When Zn_{Ga}-Sc_{Ga} in wurtzite gallium(III) nitride (charge 0, spin 1/2, about Cs symmetry, nucleus: Ga with 4 N at 1.94 to 1.95 Å, 4.43 Å from the atom with the most spin, mean of 2 alike) is calculated with HSE06 (remark: the isotropic part lacks core polarization), the principal ⁶⁹Ga hyperfine value (smallest in size) is -9.71 MHz, the principal ⁶⁹Ga hyperfine value (middle in size) is -12.0 MHz and the principal ⁶⁹Ga hyperfine value (largest in size) is -12.3 MHz.